PBEsol+D3 run on Lu2AsBi (R-3m), +2.4% biaxial strain in the (0001) plane finished: DOS near EF (about ±0.2 eV) = 0.165 states/eV per atom, average electron speed at the Fermi level = 6.837 10⁵ m/s
HSE06+D3 run on O (P4_2/mnm) (remark: doubtful: two programs disagree under rVV10) finished: calculated bandgap energy = 4.1 eV